Computed values

| Crystal | Space group | Functional | Result |
|---|---|---|---|
| NiV2O6 (nickel(II) metavanadate) | P21/c, #14 | r2SCAN+U | magnetic moment per atom 0.00 μ_B/atom |
| NiMgP2O7 | P1, #1 | r2SCAN+U | elastic shear modulus 60 GPa; modulus of elasticity 155 GPa |